Calculated properties

* MgCuP (Pnma): PBE formation energy -0.45 eV/atom
* Ba2ZnAs2 (Ibam), gap: G0W0, wavelength: 589, thickness: 500: r2SCAN with independent particles and G0W0's gap, at long wavelengths static refractive index in the independent-particle approximation 2.95, zero-frequency birefringence at the independent-particle level 0.198
* RbGdO2 (R-3m, No. 166): PBE formation energy -2.62 eV/atom
* Rb2CuMoF6 (Fm-3m): PBE maximum local magnetic moment 1.71 μ_B, μ_0M_s 0.00 T, energy gain of the FM state over the most stable alternative spin configuration -1 meV per magnetic atom
* Tl2ZnBr4 (P21/m, No. 11): r2SCAN+rVV10 V/N 31.7 Å³/atom
* CrNbF6 (R-3, No. 148): r2SCAN+rVV10 maximum local magnetic moment 2.69 μ_B, μ_0M_s 0.58 T, energy gain of the FM state over the most stable alternative spin configuration 26 meV per magnetic atom
* FeOF (Pmn21): r2SCAN+U V/N 11.1 Å³/atom
* ThHf2O6 (P321, No. 150): r2SCAN+rVV10 net spin moment 0.00 μ_B/atom
* K2Na3Cd5O5F5 (P4mm): r²SCAN formation energy -2.04 eV/atom
* Ca2CrOsO6 (R3): r²SCAN theoretical smallest direct gap 1.54 eV
* ZrGa3Al (P4/mmm, No. 123): PBE density ρ 6.02 g/cm3, formation energy with respect to competing phases 29 meV/atom, energy of cohesion 3.86 eV/atom, DOS at the Fermi level 0.31 per eV per atom
* LiScSiO4 (Cmcm, No. 63): PBE theoretical smallest direct gap 3.38 eV
* ZrGeTe3 (Pnma, No. 62): HSE06 theoretical bandgap 0.41 eV
* LiSi2N3 (Cmc21, No. 36): HSE06 V/N 9.7 Å³/atom
* CsRbSnI6 (P-4n2): r2SCAN+rVV10 net spin moment 0.00 μ_B/atom
* Cs3V7O16 (Cm): r2SCAN+U (remark: the magnetic order is undecided) net spin moment 0.23 μ_B/atom